First-principles data

r²SCAN+rVV10 gives NiN2Se2 (C2/m) an electron effective mass along a of 0.53 m_0, an electron effective mass m_e* along the b direction of 0.55 m_0 and an effective electron mass along c* of 8.8 m_0.
DFT (r2SCAN) predicts that Ag2CoSn3Se8 (R-3m) has a magnetization of 0.034 T and a spin polarisation at the Fermi level of 99 %.
DFT (r2SCAN) gives ScMnSi (P4/nmm) a Sc-site V_zz of -0.65 ×10²¹ V/m², an asymmetry parameter of the electric field gradient at Sc of 0.00, a magnitude of e²qQ/h at the Sc site of 3.44 MHz, a max. NQR freq. (Sc) of 0.738 MHz, a Mn-site V_zz of 1.05 ×10²¹ V/m² and an asymmetry parameter of the electric field gradient at Mn of 0.00.
r²SCAN shifted to the HSE06 gap predicts that BaGe(SO4)2 (R-3m) has a refractive index for 589 nm light polarised normal to the c axis of 1.85 and a refractive index n_c at 589 nm of 1.84.
r²SCAN+rVV10 predicts that RbLaPo2 (R-3m) has a Rb-site V_zz of -2.17 ×10²¹ V/m², an asymmetry parameter of the electric field gradient at Rb of 0.00, a magnitude of e²qQ/h at the Rb site of 7.01 MHz, a max. NQR freq. (Rb) of 3.50 MHz, a La-site V_zz of 1.30 ×10²¹ V/m² and an asymmetry parameter of the electric field gradient at La of 0.00.
DFT (r2SCAN) predicts that KIrPtGe2 (I-4m2) has a closest Ir–Ge contact distance of 2.47 Å, a closest Pt–Ge contact distance of 2.47 Å and a closest K–Ge contact distance of 3.49 Å.
r²SCAN+U predicts that TlInUCl6 (P-31c) has a width of the fully spin-polarized energy window below the VBM of 0.52 eV and a conduction band edge splitting ΔE_c between spin channels of 0.92 eV.
DFT (r2SCAN) gives Fe3Pd (P4/mmm) an absorptive part of the interband relative permittivity at 3 eV of 14 and an absorptive part of the interband relative permittivity at 5 eV of 5.7.
DFT (r2SCAN) gives GaV4Te4Se4 (F-43m) a width of the fully spin-polarized energy window below the VBM of 0.59 eV and a conduction band edge splitting ΔE_c between spin channels of 0.10 eV.
r²SCAN+rVV10 gives ruthenium diselenide (RuSe2) (C2/m) a spectral position of the reflectivity minimum of 390 nm and a reflectance at the dip of 44 %.
r²SCAN+rVV10 gives AuSbSe2 (R-3m) a mass density of 6.67 g/cm³.
r²SCAN+rVV10 gives La4SnPTe2 (P2/m) a mean ε2 over 800–2500 nm (interband only, no Drude term) of 5.1.
When MnRe2O8 (phase not stated) is measured, the density is 5.12 g/cm³. r²SCAN+U+rVV10 gives manganese perrhenate (MnRe2O8) (C2/m) a modulus of rigidity (G) of 19.6 GPa, a Young's modulus of elasticity of 45.7 GPa, a Poisson's coefficient ν of 0.16, a mass density of 5.78 g/cm³, a bulk modulus (K) of 15.8 GPa and a universal anisotropy index A^U of 4.0.
r²SCAN+rVV10 predicts that CaGeBi (Cmcm) has a bare intraband plasma frequency ħω_p of 3.99 eV, a minimum unscreened plasma energy over polarizations of 3.36 eV, a lowest volume plasmon energy E_p of 13.60 eV, a localised surface plasmon Q factor (−ε_1/ε_2) for 633 nm light of 0.37, a total solar absorptance of an opaque surface of 39 % and a light transmittance τ_v of a 10 nm layer of 32 %.
hybrid DFT (HSE06) gives KIBr4 (I4/mcm) a calculated direct gap E_g^dir of 2.63 eV, a calculated fundamental gap including spin–orbit effects of 2.33 eV and a calculated lowest direct bandgap including spin-orbit interaction of 2.37 eV.
r²SCAN+U predicts that BiFe2SnO6 (P1) has a mean Bader atomic volume of bismuth of 17.1 Å³, a mean Bader atomic volume of iron of 8.9 Å³, a mean Bader atomic volume of tin of 10.6 Å³ and a mean Bader atomic volume of oxygen of 12.9 Å³.